First-principles data

When a MoS₂/WS₂/MoS₂ trilayer with AbA BcB CbC stacking (bottom to top) (bottom-up stacking notation, uppercase anions, strained into a commensurate 1×1 cell) is calculated with HSE06 on r²SCAN+rVV10 geometries (remark: not checked against measurements), the fraction of the CBM state localized on layer 2 from the bottom is 0.00 % and the fraction of the CBM state localized on layer 3 from the bottom is 0.00 %.
When a three-layer WSe₂/MoSe₂/WSe₂ van der Waals heterostructure with the bottom-to-top stacking sequence AbA BaB AbA (bottom-up stacking notation, uppercase anions, strained into a commensurate 1×1 cell) is calculated with HSE06 on r²SCAN+rVV10 geometries (remark: not checked against measurements), the fraction of the CBM state localized on layer 2 from the bottom is 100 % and the fraction of the CBM state localized on layer 3 from the bottom is 0.00 %.